First-principles data

transition-state theory on rev-vdW-DF2//r²SCAN+rVV10 run on clean Ru(0001), reaction Hf(NMe2)4 → C8H23HfN4* + H* (by C-H scission; Hf(NMe2)4 = tetrakis(dimethylamido)hafnium) at a full inhibitor layer of ethanol (bound by EtOH → C2H5O* + ½ H2; 5.7 per nm²), 1.57 nm² cell, gas at 10 Pa (remark: not checked against measurements; assumes that the H is carried off; the inhibitors move aside, over an unknown barrier; with estimated vibrations) finished: log10(net TOF / s⁻¹) at 150 °C, without competing reactions = -20.0, log10(net TOF / s⁻¹) at 250 °C, without competing reactions = -17.5, log10(net TOF / s⁻¹) at 350 °C, without competing reactions = -15.7
transition-state theory on optB88-vdW//r²SCAN+rVV10 run on a-Si3N4 with 4.3 NH2/nm² and 4.3 NH/nm², reaction RuO4 → RuO4* (in which the surface's Si-N bond parts) at a full inhibitor layer of hexafluoroacetylacetone (enol) (bound by Hhfac + NH2* → C5HO2F6* + NH3; 1.7 per nm²), 1.16 nm² cell, gas at 10 Pa (remark: not checked against measurements; a structure isn't fully relaxed; from a constrained structure, not a true saddle; its edge-sharing tetrahedra may be unusually reactive; one patch of a glass that a learned potential made; the final products' energy is unknown; the slab has a lower form; with estimated vibrations) finished: log10(net TOF / s⁻¹) at 150 °C, without competing reactions = -31.4, log10(net TOF / s⁻¹) at 250 °C, without competing reactions = -25.3, log10(net TOF / s⁻¹) at 350 °C, without competing reactions = -21.0